First-principles data

Crystal & Space group & Case & Theory & Remark & Result \\
\hline
S$_4$Sr$_3$Te$_3$Zr$_2$ & I4mm, no. 107 & - & DFT-PBE & - & cell volume per atom 31 A^3/atom \\
CdNa$_2$Se$_4$Sn & C2/m, no. 12 & biaxial ε$_∥$ = -2.25%, (010) plane & DFT (LDA) & doubtful: the gap is so narrow that the bands may be crossed or inverted & theoretical VBM–CBM gap 0.1 eV \\